First-principles data

Compound	Case	Functional	Remark	r(Si_attacked···Si_leaving) [Å]	Si(attacked)–Cl(molecule) distance [Å]	Separation between the incoming molecule's Cl and the transferred H [Å]	Leaving Si–transferred H separation [Å]
a-Si:H (10% H, H12Si108 cell)	reaction Si-Si + HCl → Si-Cl + H-Si of one molecule with one Si-Si bond, at one 2.43 Å bond picked for a low product, with the attacked Si bonded to 4 Si, and the leaving Si to 4 Si at angles of 62°, 91° and 119° to the bond, in the product	r2SCAN+rVV10	a learned potential made the glass; the molecule falls apart with no barrier	3.48	2.10	5.62	1.50